Task: estimate the r²SCAN result for an O atom (bonded to 2 In, 1 Ga and 1 Zn; 3.55 Å from the defect) at interstitial H (charge +1; as a hydroxyl; nearest metals Zn at 2.5 Å, Zn at 2.5 Å, In at 2.7 Å, Ga at 3.0 Å and Ga at 3.0 Å) in amorphous InGaZnO4 (cooled at 270 K/ps) (remark: not checked against measurements; a learned potential made the glass; without the cell's charged background, about 0.2 eV higher per unit of positive charge; with the core hole its sign may differ).
Answer: initial-state O 1s core-level binding energy shift relative to the O average in the defect-free film -0.19 eV and defect-induced initial-state shift in the O 1s binding energy of the same atom 0.47 eV